First-principles data

amorphous InGaZnO4 generated with a cooling rate of 3 K/ps, O atom (of a hydroxyl; neighbours Zn at 2.02 Å (which has 4 O), In at 2.15 Å (6 O), In at 2.46 Å (6 O); H at 0.969 Å; 0.97 Å from the defect) at interstitial H (charge +1; as a hydroxyl; nearest metals Zn at 2.4 Å, In at 2.6 Å, In at 2.7 Å, In at 2.8 Å and In at 2.8 Å), 1 eV broadening, energy scale calibrated to ZnO's measured peak by LAK with a full core hole on r2SCAN geometries (remark: not checked against measurements; a learned potential made the glass) → absolute height of the 1st of 2 peaks in the oxygen K-edge absorption spectrum 1.43 Mb, absolute height of the 2nd of 2 peaks in the oxygen K-edge absorption spectrum 0.74 Mb
BPSG oxide with atomic ratios B/Si = 3/14 and P/Si = 2/14 (simulation cell Si28B6P4O75), reaction Si-O + CH3OH → Si-OCH3 + H-O of one molecule with one Si-O bond, at one 1.64 Å bond picked for a low product, with the attacked Si bonded to 4 O, and the leaving O to 1 P and 1 Si at an angle of 137° to the bond by r2SCAN+rVV10 (remark: this method missed its lab check on reaction energies; the glass is a bond-switching model) → ΔG of reaction at 25 °C, 1 bar per gas -0.16 eV, ΔG of reaction at 400 °C, 1 bar per gas 0.48 eV, ΔG of reaction at 900 °C, 1 bar per gas 1.30 eV